Simulation summary

| formula | symmetry | method | result |
|---|---|---|---|
| monoclinic Ba7Fe6S14 | C2/c, no. 15 | r²SCAN+rVV10 | elastic tensor component C44 20.5 GPa; elastic tensor component C55 14.3 GPa; elastic tensor component C66 16.7 GPa; elastic tensor component C15 2.0 GPa; elastic tensor component C25 -0.5 GPa; elastic tensor component C35 -0.6 GPa |
| tetragonal V6Ga2C | I4/mmm, no. 139 | r2SCAN | absorptive part of the interband relative permittivity at 0.5 eV 70; absorptive part of the interband relative permittivity at 0.75 eV 43; absorptive part of the interband relative permittivity at 1 eV 38; absorptive part of the interband relative permittivity at 1.25 eV 36; absorptive part of the interband relative permittivity at 1.5 eV 32; absorptive part of the interband relative permittivity at 2 eV 22 |
| beta-Tb | - | r2SCAN | average Bader volume of Tb 32.5 Å^3 |
| Rb3SeF | Pm-3m | r²SCAN+rVV10 | conduction-band density-of-states effective mass 0.29 m_0; conduction band effective density of states N_c at 300 K 3.9e+18 cm^-3; energy difference between the first and second conduction bands 1.01 eV; effective mass of holes 1.7 m_0; m*_DOS,h 3.3 m_0; 300 K effective density of valence-band states N_V 1.5e+20 cm^-3 |